Calculations on a Mn dopant on a Zr site in m-ZrO₂ (charge +2, spin 1/2, about C1 symmetry, nucleus: O with 1 Mn at 2.00 Å and 2 Zr at 2.33 to 2.50 Å, 2.0 Å from the atom with the most spin) with HSE06 hybrid DFT (remark: the ground state is unsure; may be spin-contaminated) yield a ¹⁷O isotropic hyperfine coupling constant of 59.3 MHz, an anisotropic ¹⁷O hyperfine coupling constant b (A∥ = a + 2b) of 127 MHz, a ¹⁷O CQ of -13.7 MHz, a nuclear quadrupole coupling asymmetry η of 0.44, a Voronoi atomic spin population ρ of -0.940 electrons and a net s-electron spin within the atom's projector augmented-wave sphere of -0.015 electrons.